First-principles data

Compound	Space group	Case	Functional	Result
molybdenum	Im3̄m	substitutional-interstitial Ti-B pair (Ti on the Mo site), 108-site supercell, 2.23 Å apart, sharing 2 host neighbours, B beside 5 Mo	r2SCAN meta-GGA	relaxation volume change ΔV_rel on pairing 0.3 Å³; max. displacement of a matrix atom 0.40 Å; QTAIM atomic charge q(Ti) 1.27 e; minimum Ti-Mo distance 2.76 Å; displacement of Ti from the ideal lattice site 0.01 Å; QTAIM atomic charge q(B) -1.06 e
elemental ruthenium	P6₃/mmc	Si-F complex (substitutional Si and off-center substitutional F on two Ru sites), 96-site supercell, 3.23 Å apart, on lattice sites 2.65 Å apart, sharing no host neighbours, F beside 3 Ru	r2SCAN meta-GGA	relaxation volume change ΔV_rel on pairing -0.1 Å³; max. displacement of a matrix atom 0.06 Å; QTAIM atomic charge q(Si) 0.30 e; minimum Si-Ru distance 2.63 Å; displacement of Si from the ideal lattice site 0.01 Å; QTAIM atomic charge q(F) -0.68 e
ruthenium monoaluminide	Pm3̄m	substitutional-interstitial Ti-O pair (Ti on the Al site), CsCl type structure, 108-site supercell, 3.43 Å apart, sharing no host neighbours, O beside 2 Al and 2 Ru	r2SCAN meta-GGA	relaxation volume change ΔV_rel on pairing 0.0 Å³; max. displacement of a matrix atom 0.33 Å; QTAIM atomic charge q(Ti) 1.46 e; minimum Ti-Ru distance 2.56 Å; displacement of Ti from the ideal lattice site 0.07 Å; QTAIM atomic charge q(O) -1.42 e